DFT results

Compound & Case & Functional & Remark & Result \\
\hline
clean (001) surface of C54-type TiSi2 & inhibitor layer of butanethiol (bound by BuSH → C4H9S* + H*), 1.57 nm² cell, 0.6 molecules per nm² & r²SCAN+rVV10 & the slab has a lower form & mean d(S-Ti) of the bonds to the surface 2.56 Å; mean d(S-Si) of the bonds to the surface 2.32 Å; mean Bader charge summed over the atoms of a molecule's largest adsorbed fragment -0.70 e; Δμ_z of the cell relative to the uninhibited surface, with z along the outward normal and positive meaning positive end outward 0.25 e Å \\
pristine (100) surface of TiN & full inhibitor layer of 1,2-ethanedithiol (bound by ethanedithiol → C2H5S2* + ½ H2), 1.78 nm² cell, 3.4 molecules per nm² & r²SCAN+rVV10 & - & mean d(S-Ti) of the bonds to the surface 2.58 Å; mean Bader charge summed over the atoms of a molecule's largest adsorbed fragment -0.60 e; Δμ_z of the cell relative to the uninhibited surface, with z along the outward normal and positive meaning positive end outward -0.34 e Å \\